Simulation summary

Ca2FeO3Cl, two-dimensional (2D) nanosheet; PBEsol; N(E) within ~0.2 eV of E_F 0.332 states/eV per atom; spin polarization near E_F -71.72 %; maximum spin magnetic moment on a single atom 3.193 μB
Eu2Pd3AuSi4 in P-4m2, #115; PBE+U; ΔH_f -0.7 eV atom⁻¹